DFT results

Formula, Space group, Case, Method, Result
Sr2ZrPbO6, P2_1/c, -, DFT (r2SCAN), optical transition energy (median) 7.897 eV
ordered Ga0.625Al0.375Te0.375Se0.625, P3m1, at 2 GPa, GLLB-SC, conduction-band effective mass 0.45 m_0